Computed values

- Ba3La4O9 [R3]: HSE06 calculated VBM–CBM gap 4.40 eV
- Ca2BN2F [Pnma]: r²SCAN calculated VBM–CBM gap 3.44 eV